[RPBE ΔSCF on r2SCAN+rVV10 geometries] bare Mo(110) slab, surface Mo atom (bonded to H and 10 Mo, and to Si of the adsorbate; level with the adsorbate-free surface's top heavy atom; one of 2 alike) beside intact adsorbed SiH2(NHtBu)2, surface coverage 0.65 nm⁻² (remark: its lab check passed, but had no case like this; at best metastable, as a reacted form is lower): Mo 3d5/2 BE (vs. E_F, one-point calibration to experiment) = 227.56 eV, Mo 3d5/2 BE shift from the substrate signal = -0.34 eV